{"compound": "tetragonal O3SrTi", "space_group": "I4/mcm, No. 140", "system": "Ag dopant on a Ti site, charge -1, spin 1, about C1 symmetry, nucleus: O with 2 Ti at 1.93 to 1.98 Å and 2 Sr at 2.61 to 2.67 Å, 5.85 Å from the atom with the most spin, mean of 2 alike", "method": "DD-PBE0 on HSE06 geometries", "remark": "some of the distortion may be the host's own", "¹⁷O Fermi contact term [MHz]": -2.83, "anisotropic part b of the ¹⁷O hyperfine interaction (A∥ = a_iso + 2b) [MHz]": -1.03, "¹⁷O NQCC [MHz]": -0.98, "Voronoi atomic spin population ρ [electrons]": 0.012}
{"compound": "monoclinic HfO2", "space_group": "P21/c, No. 14", "system": "Ca dopant on a Hf site complexed with a N dopant on an O site, charge +1, spin 1, on the O site with 3 Hf at a mean 2.08 Å, about C1 symmetry, nucleus: O with 3 Hf at 2.07 to 2.12 Å, 2.55 Å from the atom with the most spin", "method": "r2SCAN on HSE06 geometries", "remark": "in a test radical the isotropic part was over 25% off the all-electron value", "¹⁷O Fermi contact term [MHz]": -10.7, "anisotropic part b of the ¹⁷O hyperfine interaction (A∥ = a_iso + 2b) [MHz]": -5.92}
{"compound": "MgO", "space_group": "Fm-3m, No. 225", "system": "B dopant on a Mg site complexed with a Ti dopant on a Mg site, charge -1, spin 1, about Cs symmetry, nucleus: O with 5 Mg at 1.98 to 2.06 Å, 4.7 Å from the atom with the most spin", "method": "HSE06", "¹⁷O Fermi contact term [MHz]": -3.36, "anisotropic part b of the ¹⁷O hyperfine interaction (A∥ = a_iso + 2b) [MHz]": -0.57, "¹⁷O NQCC [MHz]": 1.52, "quadrupole asymmetry parameter": 0.05, "Voronoi atomic spin population ρ [electrons]": 0.009, "spin-up minus spin-down s occupation in the atom's PAW sphere [electrons]": 0.001}
{"compound": "HfZrO4", "space_group": "Pc", "system": "Sr on Hf's site next to a vacancy of O, polar orthorhombic phase, Hf and Zr in alternate (001) planes, charge -1, spin 1/2, on the O site with 2 Hf and 1 Zr at a mean 2.11 Å, about C1 symmetry, nucleus: O with 2 Hf at 2.09 to 2.33 Å and 2 Zr at 2.16 to 2.24 Å, 2.24 Å from the atom with the most spin", "method": "DD-PBE0 on HSE06 geometries", "¹⁷O Fermi contact term [MHz]": -14.9, "anisotropic part b of the ¹⁷O hyperfine interaction (A∥ = a_iso + 2b) [MHz]": -4.89, "Voronoi atomic spin population ρ [electrons]": 0.079}
{"compound": "monoclinic O2Zr", "space_group": "P21/c, No. 14", "system": "Hf dopant on a Zr site complexed with a Ti dopant on a Zr site, charge -2, spin 1, about C1 symmetry, nucleus: O with 3 Zr at 2.11 to 2.20 Å and 1 Ti at 2.26 Å, 2.26 Å from the atom with the most spin", "method": "r2SCAN on HSE06 geometries", "remark": "in a test radical the isotropic part was over 25% off the all-electron value", "¹⁷O Fermi contact term [MHz]": 0.10, "anisotropic part b of the ¹⁷O hyperfine interaction (A∥ = a_iso + 2b) [MHz]": -1.02}
{"compound": "cubic O3Y2", "system": "Co dopant on an Y site, charge -2, spin 1, on the Y site with 6 O at a mean 2.28 Å, about C1 symmetry, nucleus: O with 1 Co at 2.01 Å and 3 Y at 2.23 to 2.30 Å, 2.01 Å from the atom with the most spin", "method": "r2SCAN on HSE06 geometries", "remark": "in a test radical the isotropic part was over 25% off the all-electron value", "¹⁷O Fermi contact term [MHz]": -5.19, "anisotropic part b of the ¹⁷O hyperfine interaction (A∥ = a_iso + 2b) [MHz]": 1.42}
{"compound": "beta-Ga2O3", "space_group": "C2/m, No. 12", "system": "C dopant on an O site complexed with a C dopant on an O site, charge +1, spin 1/2, on the O site with 3 Ga at a mean 1.91 Å and the O site with 3 Ga at a mean 1.91 Å, about Ci symmetry, nucleus: O with 4 Ga at 1.87 to 2.05 Å, 2.8 Å from the atom with the most spin, mean of 2 alike", "method": "r2SCAN on HSE06 geometries", "remark": "in a test radical the isotropic part was over 25% off the all-electron value", "¹⁷O Fermi contact term [MHz]": -2.15, "anisotropic part b of the ¹⁷O hyperfine interaction (A∥ = a_iso + 2b) [MHz]": -5.59}
{"compound": "wurtzite OZn", "system": "Cu dopant on a Zn site complexed with a Si dopant on a Zn site, charge +2, spin 1/2, about C1 symmetry, nucleus: O with 1 Cu at 1.88 Å and 3 Zn at 1.98 to 2.00 Å, 1.88 Å from the atom with the most spin", "method": "PBEsol on HSE06 geometries", "¹⁷O Fermi contact term [MHz]": -9.03, "anisotropic part b of the ¹⁷O hyperfine interaction (A∥ = a_iso + 2b) [MHz]": -15.4, "¹⁷O NQCC [MHz]": -1.67, "Voronoi atomic spin population ρ [electrons]": 0.093}
{"compound": "θ-Al2O3", "space_group": "C2/m", "system": "Ga on Al's site next to Si on Al's site, charge 0, spin 1/2, on the Al site with 4 O at a mean 1.77 Å and the Al site with 4 O at a mean 1.77 Å, about C1 symmetry, nucleus: O with 1 Ga at 1.90 Å and 3 Al at 1.91 to 1.94 Å, 3.37 Å from the atom with the most spin", "method": "r2SCAN on HSE06 geometries", "remark": "this charge is never the stable one; in a test radical the isotropic part was over 25% off the all-electron value", "¹⁷O Fermi contact term [MHz]": -83.5, "anisotropic part b of the ¹⁷O hyperfine interaction (A∥ = a_iso + 2b) [MHz]": -8.57}
{"compound": "bixbyite In2O3", "space_group": "Ia-3, No. 206", "system": "Zn dopant on an In site complexed with the F interstitial, charge -1, spin 1/2, on the In site with 6 O at a mean 2.18 Å, about C1 symmetry, nucleus: O with 1 Zn at 2.01 Å and 2 In at 2.20 to 2.27 Å, with the most spin", "method": "DD-PBE0 on HSE06 geometries", "¹⁷O Fermi contact term [MHz]": -51.0, "anisotropic part b of the ¹⁷O hyperfine interaction (A∥ = a_iso + 2b) [MHz]": -130, "¹⁷O NQCC [MHz]": -13.5, "Voronoi atomic spin population ρ [electrons]": 0.867}
{"compound": "HfSiO4", "space_group": "I41/amd", "system": "Y on Hf's site next to a vacancy of O, charge 0, spin 1/2, about Cs symmetry, nucleus: O with 1 Si at 1.63 Å and 2 Hf at 2.11 to 2.31 Å, 3.29 Å from the atom with the most spin, mean of 2 alike", "method": "PBEsol on HSE06 geometries", "remark": "this charge is never the stable one", "¹⁷O Fermi contact term [MHz]": -3.48, "anisotropic part b of the ¹⁷O hyperfine interaction (A∥ = a_iso + 2b) [MHz]": -1.74, "Voronoi atomic spin population ρ [electrons]": 0.021}
{"compound": "hexagonal La2O3", "space_group": "P-3m1, No. 164", "system": "Sc dopant on a La site, charge +1, spin 1/2, about Cs symmetry, nucleus: O with 1 Sc at 2.01 Å and 3 La at 2.45 to 2.62 Å, 3.01 Å from the atom with the most spin, mean of 2 alike", "method": "r2SCAN on HSE06 geometries", "remark": "in a test radical the isotropic part was over 25% off the all-electron value", "¹⁷O Fermi contact term [MHz]": -9.08, "anisotropic part b of the ¹⁷O hyperfine interaction (A∥ = a_iso + 2b) [MHz]": -10.4}
{"compound": "α-quartz O2Si", "space_group": "P3221, No. 154", "system": "Al dopant on a Si site complexed with a Hf dopant on a Si site, charge 0, spin 1/2, about C1 symmetry, nucleus: O with 1 Si at 1.62 Å and 1 Al at 1.73 Å, 2.38 Å from the atom with the most spin", "method": "r2SCAN on HSE06 geometries", "remark": "HSE06, which gave the structure, may spread the hole too far; in a test radical the isotropic part was over 25% off the all-electron value", "¹⁷O Fermi contact term [MHz]": -47.4, "anisotropic part b of the ¹⁷O hyperfine interaction (A∥ = a_iso + 2b) [MHz]": -48.5}
{"compound": "tetragonal rutile O2Sn", "system": "Mn dopant on a Sn site, charge +1, spin 2, about C2v symmetry, nucleus: O with 1 Mn at 1.92 Å and 2 Sn at 2.09 to 2.11 Å, 1.92 Å from the atom with the most spin, mean of 4 alike", "method": "HSE06", "¹⁷O Fermi contact term [MHz]": -1.16, "anisotropic part b of the ¹⁷O hyperfine interaction (A∥ = a_iso + 2b) [MHz]": -3.79, "¹⁷O NQCC [MHz]": 6.26, "quadrupole asymmetry parameter": 0.46, "Voronoi atomic spin population ρ [electrons]": 0.031, "Np↑ − Np↓ in the atom's PAW sphere [electrons]": 0.016}
{"compound": "anatase TiO2", "space_group": "I41/amd", "system": "Mn on Ti's site, charge -1, spin 2, about D2d symmetry, nucleus: O with 1 Mn at 1.90 Å and 2 Ti at 1.95 Å, 1.9 Å from the atom with the most spin, mean of 2 alike", "method": "PBEsol on HSE06 geometries", "¹⁷O Fermi contact term [MHz]": -1.09, "anisotropic part b of the ¹⁷O hyperfine interaction (A∥ = a_iso + 2b) [MHz]": 1.97, "¹⁷O NQCC [MHz]": 2.11, "Voronoi atomic spin population ρ [electrons]": 0.019}